{"formula": "Rb₄MgU₃O₁₂", "sg": "Im3̄m", "xc": "r²SCAN shifted to the HSE06 gap", "n∞": 2.02, "electronic part of the relative permittivity (εel)": 4.06, "n(589 nm)": 2.08, "Abbe coefficient": 22, "direct-transition absorption onset at α = 1 × 10⁴ cm⁻¹ [eV]": 4.20, "calculated absorption onset energy minus bandgap [eV]": 0.23}
{"formula": "CdHfCl₆", "sg": "P3̄1c", "xc": "r²SCAN+rVV10 shifted to the HSE06 gap", "n∞": 1.86, "electronic part of the relative permittivity (εel)": 3.45, "n(589 nm)": 1.90, "long-wavelength birefringence": 0.031, "589 nm birefringence": 0.035, "Abbe coefficient": 30}
{"formula": "BaAg₂Te₂", "sg": "I4/mmm", "xc": "r²SCAN+rVV10 shifted to the HSE06 gap", "n∞": 3.01, "electronic part of the relative permittivity (εel)": 9.06, "n(589 nm)": 3.58, "long-wavelength birefringence": 0.319, "589 nm birefringence": 1.094, "direct-transition absorption onset at α = 1 × 10⁴ cm⁻¹ [eV]": 1.55}
{"formula": "Te₃SeO₈", "sg": "P1̄", "xc": "r²SCAN+rVV10 shifted to the HSE06 gap", "n∞": 2.18, "electronic part of the relative permittivity (εel)": 4.74, "n(589 nm)": 2.25, "long-wavelength birefringence": 0.069, "589 nm birefringence": 0.078, "Abbe coefficient": 21}
{"formula": "Os₂As₃P", "sg": "Pm", "xc": "r²SCAN shifted to the HSE06 gap", "n∞": 3.95, "electronic part of the relative permittivity (εel)": 15.6, "n(589 nm)": 4.57, "long-wavelength birefringence": 0.487, "589 nm birefringence": 0.469, "direct-transition absorption onset at α = 1 × 10⁴ cm⁻¹ [eV]": 1.63}
{"formula": "Li₈RhO₆", "sg": "R3̄", "xc": "r²SCAN shifted to the HSE06 gap", "n∞": 2.11, "electronic part of the relative permittivity (εel)": 4.43, "n(589 nm)": 1.85, "long-wavelength birefringence": 0.230, "589 nm birefringence": 1.168, "direct-transition absorption onset at α = 1 × 10⁴ cm⁻¹ [eV]": 1.79}
{"formula": "MgV₂Rh₃Sb₃", "sg": "Cc", "xc": "r²SCAN shifted to the HSE06 gap", "n∞": 4.35, "electronic part of the relative permittivity (εel)": 18.9, "n(589 nm)": 5.57, "long-wavelength birefringence": 0.031, "589 nm birefringence": 0.315, "direct-transition absorption onset at α = 1 × 10⁴ cm⁻¹ [eV]": 1.43}
{"formula": "Na₅Tm₄Si₄O₁₆F", "sg": "I4̄", "xc": "r²SCAN shifted to the HSE06 gap", "n∞": 1.69, "electronic part of the relative permittivity (εel)": 2.85, "n(589 nm)": 1.70, "long-wavelength birefringence": 0.006, "589 nm birefringence": 0.005, "Abbe coefficient": 66}
{"formula": "NaHF₂", "sg": "I4/mcm", "observed": "NaHF2 (R-3m): refractive index = 1.33 (single crystal, at 589 nm, along c)", "xc": "r²SCAN shifted to the HSE06 gap", "n∞": 1.35, "electronic part of the relative permittivity (εel)": 1.81, "n(589 nm)": 1.35, "long-wavelength birefringence": 0.035, "589 nm birefringence": 0.035, "Abbe coefficient": 130}
{"formula": "TlCdZrF₇", "sg": "Cmcm", "xc": "r²SCAN shifted to the HSE06 gap", "n∞": 1.62, "electronic part of the relative permittivity (εel)": 2.64, "n(589 nm)": 1.64, "long-wavelength birefringence": 0.011, "589 nm birefringence": 0.013, "Abbe coefficient": 49}
{"formula": "Rb₂Bi₂PaS₆", "sg": "C2/m", "xc": "r²SCAN+rVV10 shifted to the HSE06 gap", "n∞": 2.36, "electronic part of the relative permittivity (εel)": 5.56, "n(589 nm)": 2.51, "long-wavelength birefringence": 0.245, "589 nm birefringence": 0.351, "direct-transition absorption onset at α = 1 × 10⁴ cm⁻¹ [eV]": 2.24}
{"formula": "AgReCl₆", "sg": "C2/m", "xc": "r²SCAN+rVV10 shifted to the HSE06 gap", "n∞": 2.65, "electronic part of the relative permittivity (εel)": 7.01, "n(589 nm)": 2.32, "long-wavelength birefringence": 0.540, "589 nm birefringence": 0.634, "direct-transition absorption onset at α = 1 × 10⁴ cm⁻¹ [eV]": 1.07}
{"formula": "Li₅GaO₄", "sg": "Pmmn", "xc": "r²SCAN shifted to the HSE06 gap", "n∞": 1.65, "electronic part of the relative permittivity (εel)": 2.73, "n(589 nm)": 1.67, "long-wavelength birefringence": 0.033, "589 nm birefringence": 0.036, "Abbe coefficient": 47}
{"formula": "La₂OSeF₂", "sg": "R3̄m", "xc": "r²SCAN shifted to the HSE06 gap", "n∞": 2.10, "electronic part of the relative permittivity (εel)": 4.42, "n(589 nm)": 2.17, "long-wavelength birefringence": 0.034, "589 nm birefringence": 0.035, "Abbe coefficient": 23}
{"formula": "Sr7ZrSi6O21", "sg": "R-3", "xc": "r²SCAN shifted to the HSE06 gap", "n∞": 1.67, "electronic part of the relative permittivity (εel)": 2.80, "n(589 nm)": 1.69, "long-wavelength birefringence": 0.001, "589 nm birefringence": 0.000, "Abbe coefficient": 59}
{"formula": "CuNi₂AsO₆", "sg": "R3", "xc": "r²SCAN+U shifted to the HSE06 gap", "n∞": 3.16, "electronic part of the relative permittivity (εel)": 9.97, "n(589 nm)": 1.31, "long-wavelength birefringence": 0.235, "589 nm birefringence": 0.434, "direct-transition absorption onset at α = 1 × 10⁴ cm⁻¹ [eV]": 1.37}